Calculated properties

Task: estimate the r2SCAN+rVV10 result for cubic Bi<sub>28</sub>Pb<sub>11</sub>Sr<sub>28</sub>K<sub>4</sub> (space group P23, cubic).
Answer: bulk modulus 27 GPa

Q: What does r2SCAN+rVV10 give for cubic GaRu<sub>2</sub>Ge (space group Fm-3m, cubic)?
A: The bulk modulus is 239 GPa.